the fourth transition state in the aqueous cleavage of the Si-P bond of SiF3-PH2 (a cluster model of phosphorus-doped silicon) by HF (3 further explicit waters, etchant at 1 mol/L, associative path; at this point: Si-P breaks and H transfer) was studied in ωB97M-V/SMD//B3LYP-D4, where its Si(central)–P(leaving) Wiberg index equals 0.22, its IAO partial charge of the central Si equals 1.98 e and its IAO atomic charge on the departing P atom equals 0.13 e.